## tetragonal TiPd$_7$ in I4/mmm
PET-OMAD-S (machine-learned potential) results
bulk modulus B: 193 GPa

## hexagonal FrCdCl$_3$ in P6$_3$/mmc
PET-MAD-S 1.6 (machine-learned potential) results
bulk modulus B: 18 GPa

## rhombohedral W$_4$Nb$_3$ in R3m
MACE-MPA-0 (machine-learned potential) results
bulk modulus B: 292 GPa

## In4LaY in F-43m
PET-OMAD-S (machine-learned potential) results
bulk modulus B: 61 GPa

## BaCdPt2In in F222
HSEsol results
bulk modulus B: 87 GPa

## tetragonal CoRuAg in I4mm
DFT-PBEsol results
bulk modulus B: 201 GPa

## cubic magnesium dioxide in Pa$\bar{3}$
DFT-r2SCAN results
bulk modulus B: 146 GPa

## B2NP in P-4m2
DFT (LDA) results
bulk modulus B: 243 GPa

## monoclinic BeZnTeS in Pm
DFT-PBEsol results
bulk modulus B: 67 GPa

## tetragonal K$_4$InIBr$_4$ in I4/m
PET-MAD-S 1.6+D3(BJ) (machine-learned potential) results
bulk modulus B: 16 GPa

## kesterite Ag$_2$ZnSiSe$_4$
DFT-PBEsol results
bulk modulus B: 62 GPa

## TiTaSi3C5 in P3m1
DFT-PBEsol results
bulk modulus B: 201 GPa